Simulation summary

the transition state of the gas-phase abstraction ReCl5 + H → ReCl4 + HCl, quartet path / ωB97X-D3(BJ) / breaking rhenium–chlorine bond distance: 2.34 angstrom / Mayer bond order of the breaking Re–Cl bond: 0.91 / distance between the H and Cl atoms of the bond being made: 1.93 angstrom / Mayer's bond order for the nascent hydrogen-chlorine bond: 0.17
gaseous ReCl3 / PBE0-D3(BJ) (remark: a ground state's spin is unsure) / interatomic distance between the central rhenium atom and the chlorine atom of the ligand: 2.242 angstrom / intrinsic atomic orbital charge on the central Re: 1.06 e / q<sub>Bader</sub>(Re), central atom: 1.47 e